Calculated properties

We ran PBEsol ΔSCF on r2SCAN+rVV10 geometries on a surface O atom (bonded to H and 2 Hf, and to Al of the adsorbate; 0.1 Å above the adsorbate-free surface's top heavy atom) beside the adsorbed product of the step O-H* + AlCl3 → O-AlCl2* + HCl on HfO2(001) (monoclinic, hydroxylated, bridging OH at 7.6 nm⁻²) (at a coverage of 0.95/nm²) (remark: its lab check passed, but had no case like this; the product may have lower forms) and found that its O 1s core ionization energy (relative to the vacuum level of the surface with no adsorbate, calibrated using one experimental peak) is 537.41 eV and its O 1s core-level shift with respect to the substrate line is 2.01 eV. When Mg substituting for Cu at the (211) twin boundary in θ-CuAl2 (1.36 solute atoms per nm²) is calculated with r2SCAN + Landauer transport (remark: this method missed its lab check on pure metals' clean boundaries; may include another fault beside the boundary; a lower, rearranged form isn't counted; may not be converged), the solute-induced increase in specific grain boundary resistance is 0.021 fΩ m², the specific resistance (resistance × area) is 0.935 fΩ m², the mean electron reflectivity is 47.1 % and the areal Landauer conductance is 0.5033 ×10¹⁵ S/m². When Si in place of C close to the boundary between the SiO2 film and the 4H-SiC(1-100) substrate (site coordinated to 4 Si in the 4H-SiC layer, at a distance of 0.7 Å from interface 1) is calculated with TASK (remark: one site in one model; one charge is only metastable; includes a wider rearrangement of the stack; the same calculation in HSE06 missed its lab check), the defect level (+4/+3) above E_V of 4H-SiC is -0.71 eV and the defect level (+3/+2) above E_V of 4H-SiC is -0.61 eV. When a Si atom (bonded to 4 N at 1.64 to 1.81 Å; 1.6 Å from the defect's centre; 4.3 Å into the amorphous Si3N4 from the interface at the N face (000-1) of Al0.25Ga0.75N) at an N dangling bond (backed by two Si) (charge -1; 3.5 Å into the amorphous Si3N4 from the interface at the N face (000-1) of Al0.25Ga0.75N) in a stack of Si3N4/Al0.25Ga0.75N (polar faces) is calculated with PBEsol ΔSCF on HSE06 geometries (remark: atoms' shifts narrowly missed their lab check; one small model of the interface; the frozen core made Si's shifts 12% too large in test molecules), the Si 2p core-level shift relative to the same atom in the defect-free structure is -1.19 eV, the initial-state contribution to the Si 2p core-level shift relative to the same atom without the defect is -1.17 eV and the final-state contribution to the Si 2p core-level shift relative to the same atom without the defect is -0.02 eV. We ran DFT-PBEsol on Be (space group P6_3/mmc) (tensile loading in the [0001] direction, uniaxial stress state) and found that its true stress σ at a tensile strain of 1% is 3.76 GPa, its true stress σ at a tensile strain of 2.5% is 9.14 GPa, its true stress σ at a tensile strain of 5% is 16.8 GPa, its true stress σ at a tensile strain of 7.5% is 20.6 GPa, its true stress σ at a tensile strain of 10% is 22.5 GPa and its true stress σ at a tensile strain of 12.5% is 23.5 GPa. We ran DD-PBE0 on HSE06 geometries on Mo on Al's site in α-Al2O3 (space group R-3c) (charge +2, spin 1/2, about C1 symmetry, nucleus: Al with 6 O at 1.83 to 2.00 Å, 3.58 Å from the atom with the most spin) (remark: the isotropic part lacks core polarization) and found that its ²⁷Al Fermi contact coupling A_iso is 10.9 MHz and its ²⁷Al dipolar hyperfine coupling b (A_∥ = a_iso + 2b) is 1.41 MHz. We ran DFT-PBEsol on the Bi–vacancy pair moving on the C sublattice in diamond (C) (path: the lowest for long-range travel, charge -1) (remark: depends on the cell's size; the same calculation in r2SCAN missed its lab check) and found that its lowest principal value of the elastic dipole difference, saddle point minus orientation-averaged ground state (positive = expansive) is -29.4 eV, its intermediate principal value of the saddle-point elastic dipole tensor relative to the orientation-averaged ground state (positive = expansive) is 29.8 eV and its maximum eigenvalue of the elastic dipole difference P_saddle − ⟨P_gs⟩, with ⟨ ⟩ the average over orientations (positive = expansive) is 49.2 eV. We ran HSE06 on r2SCAN+rVV10 geometries on antipolar orthorhombic (Pbca) Hf0.5Zr0.5O2 with Gd on 12.5% of the cation sites and compensating vacancies on 3.12% of the O sites (clamped to the polar phase's (001) plane at +2% biaxial strain, in its own lowest orientation, one quasi-random Hf14Zr14Gd4O62 cell) (remark: not checked against measurements) and found that its energy relative to the polar orthorhombic Pca2_1 film is -8.4 meV per formula unit. We ran LC-ωPBE-D3(BJ)/SMD//B3LYP-D4 on the aqueous cleavage of the Si-O bond of Si(OH)3-OB(OH)2 (a cluster model of borosilicate glass) by H3PO4 with H3O⁺ (3 further explicit waters, etchant at 1 mol/L, its parts already together, associative path) (remark: this method missed its lab check) and found that its overall free-energy barrier ΔG‡ (25 °C, largest climb from the reactants or any earlier minimum) is 65.5 kJ/mol and its log10 of the Eyring rate constant per bond (s⁻¹) at 25 °C and 1 M preassociated etchant is 1.3. We ran detailed balance with unit sticking on rev-vdW-DF2 on adsorbed CH3C(CH3)NCHCH2 on Al-terminated Ni2Al3(10-11) (remark: this method missed its lab check on binding energies) and found that its log10 of the desorption rate constant in s⁻¹ at 200 °C is -9.9, its log10 of the desorption rate constant in s⁻¹ at 300 °C is -4.7 and its log10 of the desorption rate constant in s⁻¹ at 400 °C is -1.0. We ran DFT (r2SCAN) on In migration by the vacancy mechanism in WC (space group P-6m2) (on C's site, paired with a vacancy of C, rich limits set by the pure elements or spontaneous vacancies, ignoring other compounds) (remark: this method missed its lab check; an upper bound; diffusion in real samples may be far faster) and found that its W-rich activation energy for diffusion via equilibrium vacancies is 5.03 eV and its C-rich activation energy for diffusion via equilibrium vacancies is 5.49 eV. We ran G0W0@ωB97X-D3(BJ)//ωB97X-D3(BJ) on gaseous SnCl4(NCMe) (name: (acetonitrile)tetrachlorotin) and found that its ionisation energy of occupied level 1, counted from the highest, degenerate levels grouped is 11.2 eV. We ran hybrid DFT (HSE06) on Fe replacing Ga complexed with Zn replacing Ga in beta-Ga2O3 (charge +2, spin 3, on the Ga site with 4 O at a mean 1.84 Å and the Ga site with 6 O at a mean 2.00 Å, about C1 symmetry, nucleus: O with 3 Ga at 1.87 to 2.04 Å, 5.77 Å from the atom with the most spin) (remark: the ground state is unsure) and found that its ¹⁷O Fermi contact term is -10.9 MHz, its anisotropic ¹⁷O hyperfine coupling constant b (A∥ = a + 2b) is -8.21 MHz, its local spin population from Voronoi analysis is 0.292 electrons, its spin-up minus spin-down s occupation in the atom's PAW sphere is 0.010 electrons and its integrated p spin density inside the atomic PAW sphere is 0.255 electrons. When substitutional Cl at the O site in a-InGaZnO with In:Ga:Zn = 1:3:2 is calculated with DFT (r2SCAN) (remark: a learned potential made the glass; not checked against measurements; a lower hop is often missed; one hop doesn't show how mobile it is), the σ over sites of the minimum single-hop migration barrier, Cl at q = +1 is 0.65 eV. We ran HSE06 on r2SCAN geometries on a Zn atom (bonded to 4 O; 2.95 Å from the defect) at an O vacancy holding two H (charge +2; as one H on metal and a hydroxyl; the missing O was bonded to 3 In and 1 Zn; nearest metals In at 2.1 Å, In at 2.1 Å, Zn at 2.5 Å, In at 2.6 Å and Zn at 3.2 Å) in amorphous In-Ga-Zn-O (In:Ga:Zn = 2:1:3) (remark: such values missed their lab check; a learned potential made the glass) and found that its ⁶⁷Zn NQCC (C_Q) is 39.2 MHz. We ran RPBE//r2SCAN+rVV10 on the reaction 1/2 Br2(g) → Br(surface) on W(110) surface carrying 7.1 adsorbed bromine atoms per nm², with no termination before adsorption (surface area of 0.85 nm² per cell) (remark: r2SCAN+rVV10 missed its lab check) and found that its ΔE_r averaged over coverage from 0 to this value is -1.89 eV and its mean energy of reaction for raising the coverage from 4.7 per nm² to this value is -1.44 eV. We ran DFT (r2SCAN) on an O atom (bonded to 1 Ga and 3 Zn; 3.97 Å from the defect) at an O vacancy holding one H (charge +1; as H on metal; the missing O was bonded to 1 In and 3 Zn; nearest metals Zn at 1.9 Å, Zn at 2.3 Å, Zn at 2.5 Å, In at 2.8 Å and Zn at 3.8 Å) in amorphous In-Ga-Zn-O (In:Ga:Zn = 2:1:2) (remark: not checked against measurements; a learned potential made the glass; without the cell's charged background, about 0.2 eV higher per unit of positive charge; with the core hole its sign may differ) and found that its initial-state ΔBE(O 1s) vs. the O mean in the defect-free film is -0.15 eV and its ΔE_B(O 1s, initial state) with respect to the same site in the defect-free cell is -0.02 eV. We ran r2SCAN ΔSCF on r2SCAN+rVV10 geometries on a Cl atom (in C2H6ClSi; bonded to Si, and to Ir of the surface) of reacted SiMe2Cl2 (split into C2H6ClSi (on Ir and O) and Cl (on Ir)) on Ir(111) surface with a 1/4 ML (2×2) oxygen overlayer in fcc hollow sites (at a coverage of 0.98/nm²) (remark: not checked against measurements; other products may be lower) and found that its core-level Cl 2p3/2 binding-energy shift (relative to Cl bonded to Si in gaseous SiMe2Cl2, after adding the adsorbate-free surface's work function) is -1.11 eV, its initial-state part of the Cl 2p3/2 shift (relative to Cl bonded to Si in gaseous SiMe2Cl2, after adding the adsorbate-free surface's work function) is 1.61 eV and its final-state (screening) part of the Cl 2p3/2 shift (relative to Cl bonded to Si in gaseous SiMe2Cl2, after adding the adsorbate-free surface's work function) is -2.72 eV. When the band of the Al-C stretch of CH3 bonded to Al (one mode per cell) at the reacting site after the step AlMe3 → AlMe2* + Me* on bare Mo(110) surface (in-plane cell area of 1.1 nm²) is calculated with DFT-PBEsol (remark: such values missed their lab check in r2SCAN+rVV10; the product may have lower forms), the band position (harmonic approximation) is 624 cm-1. We ran DD-PBE0 on substitutional Cl at the O site in a-InGaZnO with In:Ga:Zn = 3:1:1 (O site, original bond lengths 2.07 Å (Zn) and 2.12, 2.16, 2.22 Å (In)) (remark: a learned potential made the glass; not checked against measurements; one site in one model) and found that its Fermi level, counted upwards from the conduction band minimum, at which the ion takes two electrons and parts into a neutral O vacancy and a distant ion (charge +1) is 0.11 eV. We ran LAK on r2SCAN geometries on an O atom (bonded to 1 In, 1 Ga and 1 Zn; 3.90 Å from the defect) at interstitial H (charge -1; as a hydroxyl; nearest metals Ga at 2.3 Å, Zn at 2.3 Å, Zn at 2.6 Å, Zn at 2.7 Å and Zn at 2.8 Å) in amorphous In-Ga-Zn oxide (In:Ga:Zn = 1:3:6) (remark: such values missed their lab check; a learned potential made the glass; metals trap two of the electrons, and in HSE06 such forms are almost never as stable as charge +1) and found that its ¹⁷O quadrupolar coupling constant C_Q is 5.64 MHz. When the gas-phase dissociative ionization e⁻ + Ag(Me-amd) → Ag⁺ + Me-amd + 2 e⁻ (Me-amd: N,N'-dimethylacetamidinato) is calculated with CCSD(T)//ωB97X-D3(BJ) (remark: not checked against measurements), the E_th (thermochemical, 0 K) is 9.58 eV. We ran B3LYP-D4/C-PCM on the breaking of the Ga-O bond in a cluster model of Ga2O3, GaCl2(H2O)-OGa(OH)2(H2O), on reaction with HF2⁻ in the aqueous phase (3 additional explicit water molecules, 1 M etchant, pathway in which the metal first binds the incoming group) (remark: this method missed its lab check; another path, with a much lower barrier, may be taken instead; the metal has fewer neighbors than in many solids, so may react far more easily than its film; the metal may hold too few waters; ωB97M-V's barriers on metals are below measured ones; forms with a further bridge, which can be much lower, were left out) and found that its Gibbs free energy increase at 25 °C between the two points that define the ωB97M-V barrier is 28.8 kJ/mol. We ran r2SCAN on r2SCAN+rVV10 geometries on a surface Si atom (bonded to 3 N, and to N of the adsorbate; 0.2 Å below the adsorbate-free surface's top heavy atom; Si-N 1.73 to 1.76 Å, Si-adsorbate N 1.81 Å) beside intact adsorbed SiH2(NEt2)2 on bare β-Si3N4(0001) (coverage 0.67 per nm²) (remark: the surface is metastable, as it has a lower form; partly dissociated, with a bond stretched by over 18%; at best metastable, as a reacted form is lower) and found that its initial-state Bader charge of Si (no core hole) is 3.05 e and its Bader atomic charge q(Si) in the core-hole final state, hole charge counted is 2.92 e.